Simulation summary

Experiment gives Ga2Te5 (I4/m) a density of 5.85 g/cm³ (tetragonal). r2SCAN+rVV10 predicts that digallium pentatelluride (Ga2Te5) (I4/m) has a mass per unit volume of 5.86 g/cc and an E_coh per atom of 2.94 eV/atom.
DFT (r2SCAN) predicts that Co2Na7RbO6 (C2/m) has a mass per unit volume of 3.08 g/cc, a formation energy with respect to competing phases of -4 meV/atom and an E_coh per atom of 3.56 eV/atom.
When ErCl3 (monoclinic, C2/m) is measured, the density is 3.77 g/cm³ (298 K, X-ray density). vdW-DF3-opt2 predicts that ErCl3 (P63/mcm) has a mass per unit volume of 3.91 g/cc and a formation energy with respect to competing phases of 80 meV/atom.
r2SCAN+U predicts that BaNiO2 (Fdd2) has a mass per unit volume of 6.15 g/cc.
DFT (r2SCAN) gives Pt2EuSr (Cmcm) a mass per unit volume of 10.38 g/cc, a formation energy with respect to competing phases of 72 meV/atom, an E_coh per atom of 4.74 eV/atom and a DOS at the Fermi level of 0.94 per eV per atom.
DFT (r2SCAN) predicts that SiHS (P6_4) (spin polarization neglected) has a mass per unit volume of 1.33 g/cc and an E_coh per atom of 3.67 eV/atom.
r2SCAN+rVV10 gives CrCs4SiP4 (C2/m) a mass per unit volume of 3.78 g/cc and an E_coh per atom of 3.16 eV/atom.
DFT (r2SCAN) gives CdLa2Li (Fm-3m) a mass per unit volume of 5.48 g/cc, an E_coh per atom of 2.79 eV/atom and a DOS at the Fermi level of 0.99 per eV per atom.
DFT (r2SCAN) predicts that kappa-AlCo3C (spin polarization neglected) has a mass per unit volume of 7.16 g/cc, an E_coh per atom of 5.14 eV/atom and a DOS at the Fermi level of 0.37 per eV per atom.
PBE+U predicts that Mo2BaKO6 (F-43m) has a mass per unit volume of 5.75 g/cc.
r2SCAN+rVV10 gives Li2GeSe2S (Cmc2_1) a mass per unit volume of 3.43 g/cc, a formation energy with respect to competing phases of 17 meV/atom and an E_coh per atom of 3.55 eV/atom.
r2SCAN+U gives V3Fe5O12 (R3) a mass per unit volume of 5.11 g/cc and a formation energy with respect to competing phases of 4 meV/atom.
r2SCAN+rVV10 predicts that Cs2In3As (P6/mmm) has a mass per unit volume of 4.83 g/cc, an E_coh per atom of 2.42 eV/atom and a DOS at the Fermi level of 0.29 per eV per atom.
Experiment gives NiCl2 (hexagonal, R-3m) a density of 3.55 g/cm³ (298 K). r2SCAN+U predicts that nickelous chloride (NiCl2) (P6_3mc) has a mass per unit volume of 3.39 g/cc and a formation energy with respect to competing phases of -438 meV/atom.
Experiment gives YMnO3 (hexagonal, P63cm) a density of 5.14 g/cm³ (single crystal). r2SCAN+U predicts that paraelectric hexagonal yttrium manganate (P6_3/mmc) has a mass per unit volume of 5.10 g/cc and a formation energy with respect to competing phases of 22 meV/atom.
DFT (r2SCAN) predicts that K2Pb2Ge2O9 (Cmcm) has a mass per unit volume of 5.53 g/cc, a formation energy with respect to competing phases of 47 meV/atom and an E_coh per atom of 4.22 eV/atom.
DFT (PBE) gives Rb4SnO4 (P-1) a mass per unit volume of 4.09 g/cc, a formation energy with respect to competing phases of -82 meV/atom and an E_coh per atom of 3.54 eV/atom.
DFT (r2SCAN) gives Pb3Lu (Pmmn) a mass per unit volume of 11.67 g/cc, a formation energy with respect to competing phases of 75 meV/atom, an E_coh per atom of 3.38 eV/atom and a DOS at the Fermi level of 0.52 per eV per atom.
r2SCAN+rVV10 predicts that BaSb (P6_3/mmc) has a mass per unit volume of 5.11 g/cc, an E_coh per atom of 3.69 eV/atom and a DOS at the Fermi level of 0.249 per eV per atom.
DFT (r2SCAN) predicts that CsLuSe2 (P63/mmc) has a mass per unit volume of 6.20 g/cc and an E_coh per atom of 4.47 eV/atom.
As measured, LiAsO3 (C2/c) has a density of 3.66 g/cm³ (single crystal, pycnometry). DFT (PBE) predicts that lithium metaarsenate (LiAsO3) (R3c) (spin polarization neglected) has a mass per unit volume of 4.82 g/cc and an E_coh per atom of 4.18 eV/atom.
r2SCAN+U gives FeCs2F6 (I4/mmm) a mass per unit volume of 4.01 g/cc and a formation energy with respect to competing phases of -35 meV/atom.
r2SCAN+rVV10 predicts that SnNiCs2Cl6 (R-3m) has a mass per unit volume of 3.76 g/cc, a formation energy with respect to competing phases of 39 meV/atom and an E_coh per atom of 3.45 eV/atom.
rev-vdW-DF2 predicts that MoSeI (F-43m) has a mass per unit volume of 6.91 g/cc and a formation energy with respect to competing phases of 7 meV/atom.
rev-vdW-DF2 gives PtTi2H2 (I4/mmm) a mass per unit volume of 9.42 g/cc, a formation energy with respect to competing phases of 34 meV/atom and a DOS at the Fermi level of 0.85 per eV per atom.
When PdK2O3 (orthorhombic) is measured, the density is 3.6 g/cm³ (single crystal, X-ray density, X-ray diffraction). DFT (PBE) gives PdK2O3 (C2/m) a mass per unit volume of 4.41 g/cc, a formation energy with respect to competing phases of 114 meV/atom and an E_coh per atom of 3.35 eV/atom.
r2SCAN+rVV10 gives In5AgSe8 (P-42m) a mass per unit volume of 5.52 g/cc, a formation energy with respect to competing phases of 6 meV/atom and an E_coh per atom of 3.34 eV/atom.
r2SCAN+U gives RuULiO6 (P-31c) a mass per unit volume of 7.17 g/cc.
DFT (r2SCAN) gives Cs3Rb2S5C5N5 (Cm) a mass per unit volume of 2.69 g/cc, a formation energy with respect to competing phases of 43 meV/atom and an E_coh per atom of 4.54 eV/atom.
Experiment gives Be5Fe (phase not stated) a density of 3.289 g/cm³ (X-ray density). DFT (r2SCAN) gives Be5Fe (P-3m1) a mass per unit volume of 3.31 g/cc, a formation energy with respect to competing phases of 30 meV/atom, an E_coh per atom of 4.03 eV/atom and a DOS at the Fermi level of 0.24 per eV per atom.
DFT (PBE) predicts that FeMn2ZnF8 (Immm) has a mass per unit volume of 4.10 g/cc, a formation energy with respect to competing phases of 17 meV/atom and an E_coh per atom of 4.14 eV/atom.
DFT (r2SCAN) gives CuCaOF (P4/nmm) a mass per unit volume of 4.82 g/cc, a formation energy with respect to competing phases of 360 meV/atom and an E_coh per atom of 4.66 eV/atom.